r²SCAN gives Li2Cu4TaVS8 (001) (P-42m) (remark: may be polar) a surface energy of 0.51 J/m2.
r2SCAN+rVV10 predicts that the (107) surface of Ta3W4GeSi13 (I4mm) has a surface energy of 2.48 J/m2.
r²SCAN predicts that ScTi2B6 (10-12) (P6/mmm) has a surface energy of 3.41 J/m2.
r²SCAN gives CoNiGe4 (201) (P4/mmm) (non-spin-polarized) a surface energy of 1.05 J/m2.
r2SCAN+U predicts that Tl2NiMnO6 (11-20) (R3) has a surface energy of 1.17 J/m2.
r2SCAN+rVV10 gives Cs2CdGeSe4 (11-2) (C2/c) a surface energy of 0.29 J/m2.
r2SCAN+rVV10 gives Sn7Te2Cl10 (100) (P1) a surface energy of 0.20 J/m2.
r2SCAN+rVV10 predicts that CsGe2Cl5 (201) (Pmn2_1) has a surface energy of 0.18 J/m2.